Simulation summary

Ti2MoRh (P4/mmm) | r2SCAN | ε″ (interband, 3 eV) 19 | ε″ (interband, 5 eV) 11
SrIrGa₂ (R3̄m) | r2SCAN | ε″ (interband, 3 eV) 5.2 | ε″ (interband, 5 eV) 5.1
Ba₃GaAlGe₂ (Imm2) | r2SCAN | ε″ (interband, 3 eV) 13 | ε″ (interband, 5 eV) 6.1
Ta3Nb4Zn (P4/mmm) | r2SCAN | ε″ (interband, 0.5 eV) 99 | ε″ (interband, 0.75 eV) 59 | ε″ (interband, 1 eV) 43 | ε″ (interband, 1.25 eV) 35 | ε″ (interband, 1.5 eV) 27 | ε″ (interband, 2 eV) 21